DFT results

Compound & Symmetry & System & Method & Formation energy [eV] \\
\hline
Ti3SiO8 & P2/m & neutral O vacancy (site 2 of 4), 48-atom cell, from the pure elements & r2SCAN+D3(BJ) & 5.36 \\